DFT results

harmonic transition-state theory on rev-vdW-DF2 gives the reaction Zr(MeCp)2(CH3)* → Zr(MeCp)2* + CH3* on Al-terminated D023-ZrAl3(110) (remark: this method missed its lab check on barriers) a log10 of the forward rate constant in s⁻¹ at 200 °C of 5.8, a log10 of the forward rate constant in s⁻¹ at 300 °C of 7.1, a log10 of the forward rate constant in s⁻¹ at 400 °C of 7.9 and a log10 of the reverse rate constant in s⁻¹ at 300 °C, per site at unit coverages of 4.5. harmonic transition-state theory on optB88-vdW//rev-vdW-DF2 gives the reaction RhCl(PF3)2* + H* → Rh(PF3)2* + HCl* on Rh(111) precovered with 5.1 H per nm² (1.57 nm² cell) (remark: the same calculation in rev-vdW-DF2 missed its lab check on clean surfaces' barriers; it may split as it lands; the barrier may be too low, as DFT didn't follow the whole path; DFT didn't follow the whole path; may be too fast, as any rise to the separated fragments isn't counted) a log10 of the site-normalized forward rate constant in s⁻¹ at unit coverages, 200 °C of 0.1, a log10 of the site-normalized forward rate constant in s⁻¹ at unit coverages, 300 °C of 2.7 and a log10 of the site-normalized forward rate constant in s⁻¹ at unit coverages, 400 °C of 4.6. harmonic transition-state theory on r2SCAN+rVV10//rev-vdW-DF2 gives the reaction SiHCl3* → SiCl3* + H* on Si-terminated CoSi2(111) precovered with 2.7 Me-amd per nm² (1.49 nm² cell, Me-amd: N,N'-dimethylacetamidinate) (remark: the same calculation in rev-vdW-DF2 missed its lab check on clean surfaces' barriers; the layer has a lower arrangement that the search missed; the barrier may be too low, as DFT didn't follow the whole path; may be too fast, as any rise to the separated fragments isn't counted) a log10 of the forward rate constant in s⁻¹ at 200 °C of 8.1, a log10 of the forward rate constant in s⁻¹ at 300 °C of 9.0, a log10 of the forward rate constant in s⁻¹ at 400 °C of 9.6 and a log10(reaction probability per collision from the gas) at 300 °C, site blocking by the layer ignored of -3.6. harmonic transition-state theory on optB88-vdW//rev-vdW-DF2 predicts that cleavage of CH$_4$* into CH$_3$* and H* on NiSi(111) with Ni/Si termination and 5.2 preadsorbed CH$_3$ per nm² (lateral cell area: 1.16 nm²) (remark: the same calculation in rev-vdW-DF2 missed its lab check on clean surfaces' barriers) has a log10 of the forward rate constant in s⁻¹ at 200 °C of -7.0, a log10 of the forward rate constant in s⁻¹ at 300 °C of -4.0, a log10 of the forward rate constant in s⁻¹ at 400 °C of -1.8, a log10 of the reverse rate constant in s⁻¹ at 300 °C, per site at unit coverages of 7.0 and a log10(reaction probability per collision from the gas) at 300 °C, site blocking by the layer ignored of -15.1. harmonic transition-state theory on optB88-vdW//rev-vdW-DF2 predicts that CF$_3$* → CF$_2$* + F* on Ir(100) (remark: the same calculation in rev-vdW-DF2 missed its lab check on barriers) has a log10 of the forward rate constant in s⁻¹ at 200 °C of 10.0, a log10 of the forward rate constant in s⁻¹ at 300 °C of 10.4, a log10 of the forward rate constant in s⁻¹ at 400 °C of 10.8 and a log10 of the reverse rate constant in s⁻¹ at 300 °C, per site at unit coverages of 7.1. harmonic transition-state theory on RPBE//rev-vdW-DF2 predicts that the reaction Mo(CH2CHCH2)Cp(CO)2* + H* → MoCp(CO)2* + CH3CHCH2* on Mo(321) precovered with 10.8 H per nm² (1.67 nm² cell) (remark: an adsorbate's ring lies on the surface, and has nearly left its metal; the barrier may be too low, as DFT didn't follow the whole path; may be too fast, as any rise to the separated fragments isn't counted) has a log10 of the site-normalized forward rate constant in s⁻¹ at unit coverages, 200 °C of 13.0, a log10 of the site-normalized forward rate constant in s⁻¹ at unit coverages, 300 °C of 13.1 and a log10 of the site-normalized forward rate constant in s⁻¹ at unit coverages, 400 °C of 13.1. harmonic transition-state theory on optB88-vdW//rev-vdW-DF2 gives the reaction CH3CH(CH3)OH* → CH3CH(CH3)O* + H* on Ru(0001) precovered with 9.8 CO per nm² (1.02 nm² cell) (remark: the same calculation in rev-vdW-DF2 missed its lab check on clean surfaces' barriers; the barrier may be too high, as the path starts above the reactants' lowest state; may be too fast, as any rise to the separated fragments isn't counted) a log10 of the forward rate constant in s⁻¹ at 200 °C of 3.1, a log10 of the forward rate constant in s⁻¹ at 300 °C of 4.7 and a log10 of the forward rate constant in s⁻¹ at 400 °C of 5.9. harmonic transition-state theory on optB88-vdW//rev-vdW-DF2 gives the reaction Cu(P(CH3)3)(acac)* → Cu(P(CH3)3)* + acac* on Al-terminated θ-CuAl2(001) precovered with 1.6 acac per nm² (1.83 nm² cell, acac: acetylacetonate) (remark: the same calculation in rev-vdW-DF2 missed its lab check on clean surfaces' barriers; the surface itself rearranges; an adsorbed state may be short-lived; it may split as it lands; the layer rearranges into a higher form than its reference, and a lower one may exist; only an estimate, as no saddle converged; may be too fast, as any rise to the separated fragments isn't counted) a log10 of the forward rate constant in s⁻¹ at 200 °C of 9.6, a log10 of the forward rate constant in s⁻¹ at 300 °C of 10.1 and a log10 of the forward rate constant in s⁻¹ at 400 °C of 10.5.